First-principles data

r²SCAN run on SrScAuSe3 (P21/m) finished: formation energy = -1.6 eV per atom
PBEsol+DMFT run on FeNi2Ga (P4/mmm), under 5 GPa finished: largest lasting moment of a d shell in the paramagnet = 2.028 μB, largest instantaneous moment of a d shell = 2.398 μB
vdW-DF-C09 run on RbAuF6 (R-3) finished: lowest optical phonon at the zone centre (negative if imaginary) = 81.11 cm⁻¹
optB88-vdW run on Pb2Sn2SSe3 (P4mm) finished: volume = 29 Å³ per atom